DFT results

Q: What does r2SCAN with a full core hole give for an O atom (neighbours Ga at 1.81 Å (which has 4 O), In at 2.12 Å (6 O), In at 2.32 Å (6 O)) in amorphous InGaZnO4 (defect-free, quenched sample 5, 1 eV broadening, energy scale calibrated to ZnO's measured peak) (remark: such values missed their lab check; a learned potential made the glass)?
A: The peak energy of the O K-edge absorption (5th of 5 peaks) is 545.1 eV.